formula & symmetry & functional & remark & minimum nearest-neighbour distance [Å] \\
\hline
Cd2Pb3Te5 & C2/m & DFT-PBEsol & - & 3.002 \\
PbIn & C2/m & DFT-PBEsol & - & 3.381 \\
CoMnSeTe & P3m1 & DFT-PBE & doubtful & 2.585 \\
CaBrCl & P2/m & DFT (r2SCAN) & - & 2.745 \\
NiPdSi2 & P21/m & DFT-PBEsol & - & 2.270 \\
TaTiSi4 & C2/m & DFT-PBEsol & - & 2.372 \\
TaNbW2 & C2/c & DFT-PBE & - & 2.792 \\
CdPb3Te4 & C2/m & DFT-PBEsol & - & 3.033 \\